## cation-deficient wurtzite Zn0.67Mg0.33O with 2.08% of cation sites vacant to compensate Al on 4.17% of cation sites, stress-free, one quasi-random Zn29Mg16Al2O48 cell, single domain
DFT (PBEsol) results
remark: not checked against measurements
stress-form piezoelectric constant (e33): 1.42 C/m2
stress-form piezoelectric constant (e31): -0.63 C/m2
stress-form piezoelectric constant (e15): -0.45 C/m2
piezoelectric modulus e31,f of a laterally clamped film: -1.40 C/m2

## gadolinium-doped ZrO2 in the polar Pca2_1 phase, Gd on 6.25% of cation sites with compensating V_O on 1.56% of O sites, (001) film at -2% biaxial strain, one quasi-random Zr30Gd2O63 cell, single domain, axis 1 the long one and 3 along the polarization as counted from fluorite
DFT (PBEsol) results
remark: not checked against measurements; functionals disagree widely
stress-form piezoelectric constant (e33): 0.12 C/m2

## GaN (wurtzite), Zn content 12.5% and Si content 12.5% of cation sites, stress-free, one quasi-random Ga36Zn6Si6N48 cell, single domain
HSE06 hybrid DFT results
remark: not checked against measurements
stress-form piezoelectric constant (e33): 0.70 C/m2
stress-form piezoelectric constant (e31): -0.41 C/m2
stress-form piezoelectric constant (e15): -0.28 C/m2
piezoelectric modulus e31,f of a laterally clamped film: -0.58 C/m2

## Hf0.5Zr0.5O2 (Pca2₁) doped with Ti at 9.38% of the cation sublattice, stress-free, one quasi-random Zr15Hf14Ti3O64 cell, single domain, axis 1 the long one and 3 along the polarization as counted from fluorite
DFT (PBEsol) results
remark: not checked against measurements
stress-form piezoelectric constant (e33): -2.31 C/m2
stress-form piezoelectric constant (e31): -3.51 C/m2
stress-form piezoelectric constant (e32): -2.59 C/m2
stress-form piezoelectric constant (e15): -0.53 C/m2
stress-form piezoelectric constant (e24): 0.62 C/m2